First-principles data

Within HSE06 hybrid DFT, cubic CsPdF3 in Pm-3m is found to have a volume of 17.0 Å^3/atom.
Within HSE06 hybrid DFT, hexagonal RbLuInF7 in P63 is found to have a calculated minimum direct band gap of 7.71 eV.
rhombohedral Li5NCl2 in R-3m was studied in r2SCAN meta-GGA, where its shear modulus μ equals 30 GPa and its Young's modulus E equals 72 GPa.
Within r2SCAN meta-GGA, monoclinic Cs12Cu11O12 in C2 (remark: the magnetic order is undecided) is found to have a net spin moment of 0.03 μ_B/atom.
Within r2SCAN+rVV10, trigonal Mg2ZrBr6 in P3m1 is found to have an energy required to release solid Br of 2.14 eV/atom and a relative mass loss Δm/m_0 for the first Br removal step of 12.9 %.
Within r2SCAN meta-GGA, monoclinic KLi2Be3P3 in C2/m is found to have a D_calc of 1.82 g/cm^3, a formation energy with respect to competing phases of 59 meV per atom and an atomization energy per atom of 3.42 eV/atom.
rhombohedral LiTaWO6 in R3 was studied in r2SCAN meta-GGA, where its r2SCAN electronic dielectric constant equals 3.94.
2H beta-gallium selenide was studied in r2SCAN meta-GGA, where its r2SCAN electronic dielectric constant equals 6.79. Experiment gives GaSe (P63/mmc) an electronic permittivity of 7.44 (hexagonal, in the basal plane).